{"formula": "C₁₈H₁₈Cl₂N₂O₂", "sg": "No. 2", "xc": "r2SCAN+rVV10", "elastic constant (C24) [GPa]": 0.3, "elastic constant (C25) [GPa]": 2.2, "elastic constant (C26) [GPa]": 1.2, "elastic constant (C34) [GPa]": -0.3, "elastic constant (C35) [GPa]": -3.4, "elastic constant (C36) [GPa]": -0.2}
{"formula": "Pd₅AgP", "sg": "No. 123", "xc": "r²SCAN", "elastic constant (C11) [GPa]": 222, "elastic constant (C12) [GPa]": 159, "elastic constant (C13) [GPa]": 124, "elastic constant (C33) [GPa]": 235, "elastic constant (C44) [GPa]": 40.9, "elastic constant (C66) [GPa]": 90.1}